DFT results

amorphous InGaO_x (In/Ga = 3/1), In atom (bonded to 5 O and 1 H; to 5 O without the defect; 1.96 Å from the defect) at an O vacancy holding two H (charge +2; as one H on metal and a hydroxyl; the missing O was bonded to 3 In and 1 Ga; nearest metals Ga at 2.0 Å, In at 2.1 Å, In at 2.2 Å, In at 2.4 Å and In at 3.6 Å); LAK on r2SCAN geometries (remark: such values missed their lab check, which had only other elements; a learned potential made the glass; the sign means little, as η is near 1); quadrupole coupling C_Q of ¹¹⁵In -242 MHz